Computed values

When Hf₆Zn₇ (space group R3̄m) is calculated with LDA, the density of states within about 0.4 eV of the Fermi energy is 0.856 states/eV per atom. We ran SCAN on Nb₂WSi₃C₆ (space group P3m1) (shear strain of +6.75% between the [112̄0] and [0001] directions) (remark: doubtful: the average over energy may be far from the value at the Fermi level itself, and can even change the other way) and found that its density of states within about 0.4 eV of the Fermi energy is 0.351 states/eV per atom. When CdO (space group Fm3̄m) is calculated with rev-vdW-DF2, the density of states within about 0.4 eV of the Fermi energy is 0.316 states/eV per atom, the G_VRH is 48.28 GPa, the polycrystalline Young's modulus (Hill) is 129.6 GPa, the ν_H is 0.342, the isotropic aggregate V_P is 5.015 km s⁻¹ and the aggregate shear-wave velocity V_S is 2.458 km s⁻¹. We ran BEEF-vdW on SrLa2Pd9 (space group R-3m) and found that its density of states within about 0.4 eV of the Fermi energy is 0.535 states/eV per atom.